Within r2SCAN, copper-site rhenium (site 2 of 2) in ZnCu2GeTe4 (No. 82) (1 out of 8) is found to have a lattice parameter a of 6.058 angstrom, a c-axis lattice parameter of 12.06 angstrom, a ⟨dNN⟩ (dopant site, 4-fold coordination) of 2.541 angstrom and a relative change in mean atomic volume of 1.729 %.